First-principles data

r2SCAN meta-GGA predicts that PtW (Pmmn, orthorhombic) has a density of 20.35 g/cm³, a cohesive energy of 6.95 eV/atom and a states at Fermi level of 0.733 per eV per atom. r2SCAN meta-GGA predicts that Zr21Y6C26 (Fm-3m, cubic) has a density of 6.22 g/cm³, an energy above competing phases of 64 meV/atom, a cohesive energy of 7.28 eV/atom and a states at Fermi level of 0.22 per eV per atom.